Simulation summary

GaIr<sub>2</sub>Zn [Fm-3m, cubic], Si on the Ga site, site fraction 1/8
functional: TM
remark: doubtful: it includes the strain energy of another functional's geometry
ΔE<sub>sub</sub>: -0.85 eV

Pd<sub>3</sub>Se<sub>2</sub> [Cmcm, orthorhombic], Br on the Se site (8-fold site), site fraction 1/12
functional: TM
remark: doubtful: it includes the strain energy of another functional's geometry
ΔE<sub>sub</sub>: 0.49 eV

Al<sub>4</sub>AsN<sub>2</sub>P [P3m1, trigonal], Se on the As site, site fraction 1/4
functional: DFT (LDA)
remark: doubtful: it includes the strain energy of another functional's geometry
ΔE<sub>sub</sub>: -0.24 eV

Sc4As2SeS [P2/m], Br substituting for S, 1 in 4
functional: DFT-HSE06
remark: doubtful: it includes the strain energy of another functional's geometry
ΔE<sub>sub</sub>: 1.99 eV

Ba<sub>2</sub>LaO<sub>6</sub>Ru [P-1, triclinic], Br on the O site (site 3 of 3), site fraction 1/18
functional: r²SCAN+rVV10
remark: not the ground state
ΔE<sub>sub</sub>: 2.71 eV

MoP [P3m1], Br substituting for P, 1 in 18
functional: DFT-HSE06
ΔE<sub>sub</sub>: 4.16 eV

Ti2NbSn [P4/mmm], Ta substituting for Ti, 1 in 16
functional: r²SCAN+SOC
remark: doubtful: it includes the strain energy of another functional's geometry
ΔE<sub>sub</sub>: 0.37 eV

rhombohedral BaBiO<sub>3</sub> [R-3, rhombohedral], Hf on the Ba site, site fraction 1/8
functional: GAM
remark: doubtful: it includes the strain energy of another functional's geometry
ΔE<sub>sub</sub>: -1.71 eV

chalcopyrite MgSiAs2 [I-42d], Sb substituting for Si, 1 in 16
functional: DFT-HSE06
remark: doubtful: it includes the strain energy of another functional's geometry
ΔE<sub>sub</sub>: 1.78 eV

AsCu<sub>3</sub>S<sub>4</sub> [P-43m, cubic], Ge on the S site, site fraction 1/16
functional: DFT-HSE06
ΔE<sub>sub</sub>: 2.23 eV

1T'-TaTe2 [C2/m], Se substituting for Te (site 3 of 3), 1 in 18
functional: r²SCAN+D3(BJ)
ΔE<sub>sub</sub>: -0.78 eV

Ag<sub>2</sub>BaIn<sub>2</sub>Mg [C2/m, monoclinic], Rb on the Ba site, site fraction 1/4
functional: DFT-PBEsol
ΔE<sub>sub</sub>: 1.26 eV